Calculated properties

bixbyite diindium trioxide, Ge_{In}-F_{i}, charge +1, spin 1/2, on the In site with 6 O at a mean 2.18 Å, about C1 symmetry, nucleus: In with 6 O at 2.12 to 2.31 Å, 4.45 Å from the atom with the most spin by r²SCAN on HSE06 geometries (remark: a lower, rearranged state exists) => indium-115 quadrupole coupling constant eQV_zz/h 168 MHz, net unpaired spin inside the atomic Voronoi polyhedron 0.003 electrons
interstitial oxygen near the interface between amorphous Al2O3 and the underlying amorphous InGa3Zn2O8, on the a-InGa3Zn2O8 side, 1.6 Å from interface 2, bonds: 1 O at charge +2, 2 Ga and 1 Zn at charge -2 by HSE06 (remark: one site in one model; this method missed its lab check) => Fermi contact coupling of 17O at the atom carrying the most spin, charge state -1 -49.0 MHz
gas-phase reaction CH3CHNCH3 → CH3CHNCH2 + H by rev-vdW-DF2//PBE0-D3(BJ) (remark: not checked against measurements) => ΔH_298K of reaction 360.2 kJ/mol
hexagonal elemental ruthenium (P63/mmc), surface step with line direction [0001] on the (10-10) plane, single-height step modelled by the stepped (3-1-20) surface without reconstruction, terraces 6.7 Å across ending in two closely spaced planes, edge termination most favoured by PBEsol, whose most undercoordinated atom is 7-coordinate Ru by r²SCAN+rVV10 on rescaled PBEsol geometries (remark: run without spin, though a magnetic state lies lower; such dipoles came out smaller than the few measured ones) => electric dipole moment of one repeat length of step (positive for work function change ΔΦ < 0) 0.244 D
gaseous Mo(NMe2)2, name: bis(dimethylamido)molybdenum by ωB97M-V//ωB97X-D3(BJ) (remark: not checked against measurements) => vertical IE 6.53 eV, AIE 5.84 eV, electron affinity (vertical) 0.45 eV, EA (adiabatic) 0.59 eV, VDE of the anion 0.61 eV
C vacancy near the SiO2/4H-SiC interface, with SiO2 on both polar faces, SiC side of interface 1 between Si-face 4H-SiC(0001) and SiO2, depth 3.8 Å, site with bonds to 4 Si by HSE06 (remark: one site in one model; this method missed its lab check; includes rebonding) => optical charge-transition level from charge -1 to -2, relative to the 4H-SiC VBM 3.25 eV, relaxation energy after the vertical transition from charge -1 to -2 0.63 eV, optical charge-transition level from charge -2 to -1, relative to the 4H-SiC VBM 2.08 eV, relaxation energy after the vertical transition from charge -2 to -1 0.54 eV, ΔQ (-1/-2) 1.9 amu^½ Å
InGaZnO4 in the amorphous phase, In atom (with a share of the trapped electrons; neighbours O at 2.08, 2.10 and 2.11 Å; nearest metal In at 2.95 Å; 6.15 Å from the defect) at an O vacancy holding one H (charge -1; as H on metal; the missing O was bonded to 3 In; nearest metals In at 1.9 Å, In at 2.0 Å, In at 2.2 Å, Zn at 3.0 Å and In at 3.1 Å) by r2SCAN (remark: such values missed their lab check, which had only other elements; a learned potential made the glass; it may ionize in a larger cell; metals trap two of the electrons, and in HSE06 such forms are almost never as stable as charge +1) => C_Q(¹¹⁵In) 124 MHz, quadrupole asymmetry parameter η 0.25
orthorhombic scandium monosilicide (Cmcm), 0.2 atomic percent excess scandium by PBEsol + dilute-defect thermodynamics (remark: the same calculation in r2SCAN missed its lab check on diffusion in compounds; a lower path may exist) => apparent activation energy of b-axis diffusion at 300 °C, Si vacancy mechanism, formation plus migration 4.62 eV, Ea = E_f + Em for diffusion along [010] mediated by Si antisite-vacancy pairs at 300 °C, effective value 11.85 eV, effective diffusion activation energy parallel to b at 300 °C, divacancy mechanism, including formation and migration terms 5.77 eV, sum of effective formation and migration energies for Si interstitial diffusion along b at 300 °C 6.70 eV
the first transition state in the aqueous cleavage of the Si-O bond of Si(OSiH3)(CH3)2-OSiH3 (a cluster model of a low-k organosilicate) by HF2⁻, 3 further explicit waters, etchant at 1 mol/L, associative path; at this point: Si-F forms by ωB97M-V/SMD//B3LYP-D4 => Wiberg bond index (WBI) for the Si-O bond to the departing group 0.67, intrinsic atomic orbital partial charge on the central silicon atom 1.68 e, IAO atomic charge on the departing O atom -0.98 e, Si-F Wiberg bond order (forming bond) 0.19
clean C54-TiSi2(001) surface, bis(acetylacetonato)dioxomolybdenum adsorbed, in-plane cell area 1.57 nm² by transition-state theory on r²SCAN+rVV10 (remark: not checked against measurements; includes a rearrangement of the surface; the slab has a lower form) => Ea(molecular desorption, 250 °C) in the Arrhenius rate law 4.72 eV, log10(A_des / s⁻¹) for molecular desorption at 250 °C 22.4, log10 of the molecular desorption rate constant in s⁻¹ at 150 °C -33.8, log10 of the molecular desorption rate constant in s⁻¹ at 250 °C -23.1, log10 of the molecular desorption rate constant in s⁻¹ at 350 °C -15.8, log10 of the molecular desorption rate constant in s⁻¹ at 450 °C -10.6
Pt(111), with a quarter layer of O in fcc hollows (2×2), band of the symmetric Pt-O stretch of O bonded to three Pt (4 modes per cell), 1.1 nm² per periodic cell by PBEsol => mean internuclear distance r of the bonds taking part in the stretch 2.020 Å
CH3I on the Co/Si-terminated (100) surface of CoSi by rev-vdW-DF2 => zero-point energy change on adsorption (ΔZPE) 0.02 eV, net adsorbate charge (Bader partitioning of the electron density) 0.11 e, work function shift on adsorption at 1 adsorbate per 1.17 nm² -0.57 eV, highest-frequency harmonic mode of the adsorbate 3099 cm^-1
[TiO(C2H2O4)(H2O)4]²⁺ in aqueous solution, octahedral, singlet, ligand bound by 1 carboxyl O, protonated at carboxyl O ×2; ligand, in any protonation state: oxalate by ωB97M-V/SMD//B3LYP-D4 with 12 explicit outer waters (remark: a structure keeps a stray imaginary mode) => sum of IAO charges on the outer-shell water molecules 0.88 e
breaking of the Si-N bond of the SiN_x model cluster Si(NHSiH3)2(NH2)-NHSiH3 by the HF/H3O⁺ pair in water, 3 more waters included explicitly, 1 mol dm⁻³ etchant with its components already associated, proceeds associatively by r²SCAN-D4/SMD//B3LYP-D4 (remark: this method missed its lab check; in ωB97M-V/SMD it lies below a neighboring minimum, so is no barrier from that side) => Gibbs free energy of the second transition state (H transfer) relative to the separated reactants at 25 °C -60.8 kJ/mol
wurtzite GaN (P63mc), interstitial H next to interstitial N, charge +1, spin 1/2, about C1 symmetry, nucleus: Ga with 4 N at 1.89 to 1.97 Å, 2.74 Å from the atom with the most spin by DD-PBE0 on HSE06 geometries => nuclear quadrupole coupling constant (NQCC) of gallium-69 45.5 MHz, net unpaired spin inside the atomic Voronoi polyhedron 0.022 electrons
V adatom on free-standing 1H-WSe2 monolayer with a W monovacancy by RPBE on r²SCAN+rVV10 geometries (remark: not checked against measurements; leaving the opening costs more) => out-of-plane migration barrier through the layer, starting at the deepest site 6.13 eV
WCl5 adsorbed on Ir(111)-(2×2)-O with 0.25 ML O in fcc hollows, undissociated, 0.98 molecules/nm² by r²SCAN+rVV10 (remark: a bond of the surface opens) => surface distortion energy 2.05 eV, adsorbate strain energy (distortion/interaction analysis) 1.71 eV, interaction energy (E_int) of the distorted fragments, adsorbate and surface -7.24 eV, Ec^nl contribution to E_ads -0.73 eV, ΔE_ZPE on adsorption 0.04 eV, largest harmonic wavenumber of the adsorbed species 395 cm^-1
otherwise H-passivated 4H-SiC(000-1) surface with bilayer-high steps, reaction Br* + H* → HBr(g) (recombinative desorption) at an atom of a step's edge and the lower terrace's nearest (Si-Br and C-H), in-plane supercell area 2.62 nm² by transition-state theory on HSE06-D3(BJ)//r²SCAN+rVV10 (remark: r2SCAN+rVV10 missed its lab check on barriers; a spin crossing wasn't calculated; the products lie above the transition state) => lg(k/s⁻¹) at 1100 °C -0.5, lg(k/s⁻¹) at 1350 °C 1.9, lg(k/s⁻¹) at 1600 °C 3.7
loss of one O atom from adsorbed WO2F to the surface, forming WOF* and O*, on Si-terminated WSi2(112) in the tetragonal phase by RPBE//rev-vdW-DF2 (remark: this method puts whole depositions too far uphill; the surface itself rearranges) => reaction energy at infinite separation of the adsorbed species 0.13 eV
gaseous SiH3(iPr), name: isopropylsilane by binary-encounter-Bethe (BEB) theory on Hartree-Fock orbitals with an ωB97M-V threshold (remark: not checked against measurements) => maximum total electron-impact ionization cross section 12.4 Å², electron energy E_max at peak ionization cross section 70 eV
gaseous Ir(hfac)(CO)2, hfac: hexafluoroacetylacetonato by ωB97M-V//PBE0-D3(BJ) => spin multiplicity 2S+1 of the electronic ground state 1
the gas-phase dissociation AsH2(OH) → AsH2 + OH by CCSD(T)//ωB97X-D3(BJ) (remark: not checked against measurements) => BDE at 0 K 3.27 eV
polar orthorhombic (Pca21) ZrO2 with Pb on 9.38% of the cation sites and compensating vacancies on 4.69% of the O sites, stress-free, one quasi-random Zr29Pb3O61 cell by HSE06 (remark: not checked against measurements) => bulk modulus (Voigt–Reuss–Hill average) 153 GPa, polycrystalline shear modulus in the Hill approximation 78 GPa
polar orthorhombic ZrO2 (space group Pca2_1) with 3.12% of the cations replaced by Sc and 1.56% of the anions replaced by Cl, fully relaxed, single Zr31ScO63Cl SQS by r²SCAN+rVV10 => ρ 5.954 g/cm3, effective polar phonon frequency 302 cm^-1